Computed values

With PBE+D3(BJ), we obtain for a V_Se^{×} center (site 2 of 3) in InGa3TeSe3 in #156 (biaxially strained by -2.4% in the (0001) plane (ordered-cell indices), supercell of 32 atoms, chemical potentials of the pure elements) a defect formation enthalpy ΔH_f of 1.78 eV. Calculations on a S_i^{×} center in cubic sodium sulphide (Na-rich case, periodic cell with 48 atoms) with DFT (LDA) (remark: doubtful: it includes the strain energy of another functional's geometry) yield a defect formation enthalpy ΔH_f of 3.86 eV. Calculations on a Ge_Si^{×} center in SnGeSi2O8 in #65 (24-atom simulation cell, with respect to the elemental phases) with RPBE yield a defect formation enthalpy ΔH_f of 2.49 eV. With PBE+D3(BJ), we obtain for a Li_i^{×} center in bismuth tellurochloride in #186 (biaxially strained by -1% in the (0001) plane (ordered-cell indices), supercell of 24 atoms, chemical potentials of the pure elements) a defect formation enthalpy ΔH_f of -0.98 eV.